Computed values

Compound; Space group; System; Functional; Result; observed
Eu2GaSi; #38; -; r²SCAN+rVV10; formation energy from the elements -0.63 eV per atom; -
Sc2GeO5; #15; (1 0 0) slab; DFT (r2SCAN); VBM depth below vacuum 6.79 eV; -
Sr2Pt3CuSi4; #115; (1 0 3) slab; RPBE; Ead of H using RPBE -0.25 eV; -
Ag2HgSiSe2S2; C2; -; DFT (r2SCAN); electronic part of the relative permittivity at the r²SCAN level 7.64; -
ZrPd6Tl; P4/mmm; -; DFT (r2SCAN); magnetic moment 0.00 μB per atom; -
hexagonal VSi2; -; -; DFT-PBEsol; "mass per unit volume 4.77 g/cm^3; energy above the convex hull of competing phases -208 meV per atom; density of states at the Fermi energy 0.70 per eV per atom"; density = 4.71 g/cm³ (CrSi2 type, X-ray)
ordered Mg0.75Cd0.25Te; #215; Fe interstitial (Fe_i); r²SCAN+rVV10, against HSE06's band edges; "donor ionization energy 0.31 eV; depth of the deepest CTL from the closest band edge 0.87 eV"; -
ordered NaBr0.2Cl0.8; #166; -; DFT (r2SCAN); formation energy from the elements -2.04 eV per atom; -
LiAgI2; P3m1; -; r²SCAN+rVV10; "mass per unit volume 4.57 g/cm^3; energy above the convex hull of competing phases 13 meV per atom; crystal binding energy relative to isolated atoms 2.71 eV per atom"; -
Sc4SbS2; #63; -; r²SCAN+rVV10; K0 94 GPa; -
Pt2Cu; #164; -; DFT (r2SCAN); magnetic moment 0.00 μB per atom; -
CaV2O6; Pnma; -; DFT (r2SCAN); magnetic moment 0.00 μB per atom; -
TlNd5Se4; #87; -; r²SCAN+rVV10; "mass per unit volume 7.46 g/cm^3; energy above the convex hull of competing phases 3 meV per atom; density of states at the Fermi energy 0.36 per eV per atom"; -
Ba2MnRuO6; #166; -; DFT (r2SCAN); mean atomic volume 13.4 Å^3/atom; -
CaAg4Al2; I4/mmm; -; DFT (r2SCAN); magnetic moment 0.00 μB per atom; -
ordered CdTe0.8S0.2; #160; (11-20) slab; band alignment in G0W0 (on r²SCAN's bands); "quasiparticle ionisation energy (IE) from G_0W_0 6.24 eV; depth of the G0W0 conduction band minimum below the vacuum level at the most stable surface 4.88 eV"; -
CuPd5Se8; #216; (1 1 1) slab; DFT (r2SCAN); surface energy σ 0.52 J/m²; -
Mg3Si2; P4/mbm; -; DFT (r2SCAN); formation energy from the elements -0.06 eV per atom; -
ZnIn2SnO6; #73; -; DFT (r2SCAN); "mass per unit volume 6.83 g/cm^3; energy above the convex hull of competing phases 29 meV per atom; crystal binding energy relative to isolated atoms 4.41 eV per atom"; -
Er3Zn7Ga4; #12; -; DFT (r2SCAN); "mass per unit volume 8.49 g/cm^3; energy above the convex hull of competing phases 12 meV per atom; density of states at the Fermi energy 0.24 per eV per atom"; -
ZrGe2; Fddd; -; DFT (r2SCAN); formation energy from the elements -0.54 eV per atom; -
Sr4LaO(BO3)3; #8; -; DFT (r2SCAN); K0 92 GPa; -
Y8Cl; #164; no spin; DFT (r2SCAN); formation energy from the elements -0.33 eV per atom; -
Ba2GaGeN; #11; -; DFT (r2SCAN); magnetic moment 0.00 μB per atom; -